r2SCAN meta-GGA predicts that La migration by the vacancy mechanism in NiAl (Pm-3m) (on Al's site, paired with a vacancy of Al) has a Bader atomic charge of lanthanum in the transition-state configuration of 0.97 e, a local magnetic moment on La in the transition state of 0 μB, a relaxation volume at the saddle point of 19.1 Å^3, a d_min(La-Ni) at the TS of 2.54 Å and a d_min(La-Al) at the TS of 2.98 Å. r2SCAN meta-GGA gives La migration by the vacancy mechanism in OsAl (Pm-3m) (starting from La on Os's site and a vacancy of Os, whose lowest pair has La moved to Al's site) a Bader atomic charge of lanthanum in the transition-state configuration of 0.83 e, a local magnetic moment on La in the transition state of 0 μB, a relaxation volume at the saddle point of 20.0 Å^3, a d_min(La-Al) at the TS of 2.81 Å and a d_min(La-Os) at the TS of 2.90 Å.